Calculated properties

VCoNiSi6 (I4mm), (100) surface, 5.4 Å film
functional: r²SCAN
remark: doubtful: it includes the strain energy of another functional's geometry
surface energy: 1.72 J/m²

tetragonal ordered In0.5Ga0.5Bi (001) (#115), 9.5 Å film
functional: GGA-PBEsol
remark: doubtful: the k-mesh, or the interpolation on it, may be too coarse
work function: 4.22 eV

rhombohedral GeSiO3 (#148)
functional: GLLB-SC
mean electron effective mass: 1.03 electron masses

C15 CaAl2, N_i (q = 0) center, 24-atom cell
functional: GGA-PBEsol
density of states within about 0.4 eV of the Fermi level: 0.453 states/eV per atom

tetragonal PbSe (lead selenide) (#139), Au_Pb center, under +1% of biaxial strain in the (001) plane, 6.25% Au
functional: LDA
calculated gap between filled and empty levels: 0.000 eV

orthorhombic TaW3S8 (tantalum tungsten sulfide) (#25), V_W (q = 0) center (site 3 of 3), 24-atom cell
functional: r²SCAN+D3(BJ)
density of states within about 0.4 eV of the Fermi level: 0.491 states/eV per atom

hexagonal EuAgAs (europium silver arsenide) (#194), Sn_As center, 25% Sn
functional: GGA-PBE
net spin moment of the cell: 27.46 μB
largest spin moment on one atom: 6.562 μB

ScTiN2 (Pmmn), (010) surface, 4.4 Å film
functional: LDA
density of states within about 0.2 eV of the Fermi level: 0.418 states/eV per atom

tetragonal NbSF2 (#123), V_S (q = 0) center, 32-atom cell
functional: GGA-PBE
mean outward shift of the defect site's first shell of neighbours: 0.176 Å
largest shift of a host atom: 0.176 Å

trigonal Sc2InY3Al6N12 (#157)
functional: GGA-PBE
energy of mixing from InYAl2N4 and ScYAl2N4 in the P3m1 structure: 3.470 meV/atom
hole mass (harmonic mean over directions): 1.083 m_e

trigonal CaCd2As2 (calcium cadmium arsenide) (#164)
functional: HSE
calculated band gap: 1.12 eV

NaCl-type TlI (001), 14.2 Å film
functional: SCAN
electron affinity: 2.88 eV
observed: TlI (Cmcm): electron affinity = 3 eV (p-type)